The (0001) surface plane of MnLi2O2 in P-3m1, no. 164 (20.9 Å film) was studied in PBEsol, where its surface formation energy equals 0.47 J/m².
The (110) surface plane of γ-copper(I) iodide in F-43m, no. 216 (6.3 Å film) was studied in PET-MAD-S 1.6+D3(BJ) (machine-learned potential), where its surface formation energy equals 0.25 J/m².
Within PBE, the (11-20) surface plane of Cd5STe4 in R3m, no. 160 (4.6 Å film) is found to have a surface formation energy of 0.15 J/m².
Within r2SCAN+D4, the (11-20) surface plane of α-lithium aluminate (4.2 Å film) (remark: doubtful: it includes the strain energy of another functional's geometry) is found to have a surface formation energy of 2.64 J/m².
Within PBEsol, the (010) surface plane of orthorhombic ditungsten carbide (9.1 Å film) is found to have a surface formation energy of 3.51 J/m².
Within PBE, the (100) surface plane of In2AsSb in Pmn2_1, no. 31 (6.8 Å film) is found to have a surface formation energy of 0.41 J/m².
The (100) surface plane of AlGaN2 in Pmn2_1, no. 31 (9.4 Å film) was studied in PET-MAD-S 1.6 (machine-learned potential), where its surface formation energy equals 2.20 J/m².
Within SCAN, the (11-20) surface of wurtzite AlN in P63mc (7.8 Å film) (remark: doubtful: it includes the strain energy of another functional's geometry) is found to have a surface formation energy of 2.51 J/m².
Within MEAM (force field), the (001) surface plane of osbornite (titanium nitride) (12.7 Å film) is found to have a surface formation energy of 1.77 J/m².
Within PBEsol, the (10-10) surface plane of FeMnTe2 in P-3m1, no. 164 (3.5 Å film) is found to have a surface formation energy of 0.74 J/m².
Within PBE, the (11-20) surface plane of TiBeB in P-6m2, no. 187 (8.2 Å film) is found to have a surface formation energy of 3.31 J/m².
The (110) surface plane of chalcopyrite-type CuPN2 (4.6 Å film) was studied in PBE+D4 (remark: doubtful: it includes the strain energy of another functional's geometry), where its surface formation energy equals 1.92 J/m².